Simulation summary

## intermetallic CoPt2Cu, (110) thin film, about 8 Å thick, with Al for the outermost Co
vdW-DF2 results
E_vac − EF: 5.32 eV

## monoclinic indium gallium aluminum antimonide (InGa3AlSb5) (Cm), (010) face, 8.8 Å film
hybrid DFT (HSE06) results
surface energy σ: 0.51 J m-2